DFT results

Q: What does PBEsol give for Zn₅MgS₄Se₂ [P3m1]?
A: The computed smallest direct gap is 1.599 eV.